Calculated properties

When Na substituting for Ta in amorphous Ru37Ta37N26 (average over sites) is calculated with r2SCAN (remark: not checked against measurements; a learned potential made the glass; some hops end in hardly any well; only 2 sites gave a value; sites were chosen for an easy hop of the host's atom), the barrier to hop into a neighbouring Ta vacancy is 0.44 eV and the activation energy of the vacancy hop relative to Ta's own (barrier difference less binding) is -0.59 eV. We ran RPBE on r²SCAN geometries on W substituting for Ta in amorphous Ta50Si20N30 (average over sites) (remark: not checked against measurements; a learned potential made the glass; the electronic state varies in some hops; sites were chosen for an easy hop of the host's atom) and found that its barrier to hop into a neighbouring Ta vacancy is 1.78 eV and its activation energy of the vacancy hop relative to Ta's own (barrier difference less binding) is 0.04 eV. When Ag substituting for Ta in amorphous Ta50N32O18 (average over sites) is calculated with r2SCAN (remark: not checked against measurements; a learned potential made the glass; only 2 sites gave a value; sites were chosen for an easy hop of the host's atom), the barrier to hop into a neighbouring Ta vacancy is 1.09 eV. We ran r2SCAN on Mo substituting for Ta in amorphous TaN (average over sites) (remark: not checked against measurements; a learned potential made the glass; other atoms move most in some hops; some hops don't start from their lowest state; the electronic state varies in some hops; sites were chosen for an easy hop of the host's atom) and found that its barrier to hop into a neighbouring Ta vacancy is 1.09 eV. When Sn substituting for Ta in amorphous TaC (average over sites) is calculated with r2SCAN (remark: not checked against measurements; a learned potential made the glass; some hops don't start from their lowest state; other atoms move most in some hops; some hops end in hardly any well; only 2 sites gave a value; sites were chosen for an easy hop of the host's atom), the barrier to hop into a neighbouring Ta vacancy is 0.96 eV and the activation energy of the vacancy hop relative to Ta's own (barrier difference less binding) is -1.42 eV.